DFT results

Compound  System  Theory  Remark  ⁷¹Ga quadrupolar coupling constant C_Q [MHz]  η_Q
amorphous InGaZnO4 of low density (5.24 g/cm³)  Ga atom (bonded to 4 O; 3.12 Å from the defect) at interstitial H (charge -1; as a hydroxyl; nearest metals In at 2.6 Å, Zn at 2.6 Å, Ga at 3.0 Å, Ga at 3.0 Å and Ga at 3.1 Å)  DFT-r2SCAN  such values missed their lab check; a learned potential made the glass; metals trap two of the electrons, and in HSE06 such forms are almost never as stable as charge +1  24.7  0.36